Computed values

optB88-vdW predicts that the (100) surface of TaNb2Si2 in P4/mbm (6.7 Å film) has a work function φ of 4.62 eV.

hybrid DFT (HSE06) gives tetragonal VPt7(100) surface in I4/mmm (3.9 Å film) a work function φ of 5.51 eV.

DFT (PBEsol) gives orthorhombic Sc2ZnN(001) surface in Cmcm (4.4 Å film) a work function φ of 3.04 eV.

HSEsol gives cubic SnCoGe(110) surface in F-43m (6.2 Å film) (remark: doubtful) a work function φ of 4.74 eV.

DFT (PBEsol) gives the (10-10) surface of CaCu2Si in P63/mmc (7.0 Å film) (remark: doubtful) a work function φ of 3.48 eV.

MS-PBEl predicts that tetragonal HfTi2C2N(110) surface in I4mm (8.8 Å film) has a work function φ of 3.38 eV.

DFT (r2SCAN) predicts that an atomically thin sheet of TiSe2 (titanium diselenide) has a work function φ of 5.43 eV.

DFT (r2SCAN) gives hexagonal RhAl3(11-20) surface in P63/mmc (8.5 Å film) a work function φ of 4.57 eV.

DFT (r2SCAN) gives orthorhombic TiTa(010) surface in Cmmm (8.0 Å film) a work function φ of 3.21 eV.

DFT (PBEsol) predicts that orthorhombic Ga3NAsSb(010) surface in Imm2 (3.9 Å film) (remark: doubtful) has a work function φ of 4.11 eV.

DFT (PBEsol) gives hexagonal Mg6ZnIn2(10-10) surface in P-62m (14.0 Å film) a work function φ of 3.94 eV.

DFT (r2SCAN) gives rhombohedral Au2In2SnBi(11-20) surface in R3m (6.9 Å film) a work function φ of 4.30 eV.

WC predicts that a (100) film of LaPtAuAl2 (about 9 Å thick (on the ordered crystal's own axes)) has a work function φ of 3.95 eV.

DFT (LDA) gives a (110) surface slab of HfAuAg (about 8 Å thick, with Cu for the outermost Ag) a work function φ of 4.33 eV.

DFT (LDA) gives orthorhombic PtPd8Sn2(001) surface in Immm (17.8 Å film) a work function φ of 5.04 eV.

TM predicts that a (100) surface slab of Ti2ZnAl3 (about 8 Å thick (on the ordered crystal's own axes), with In for the outermost Al) has a work function φ of 4.38 eV.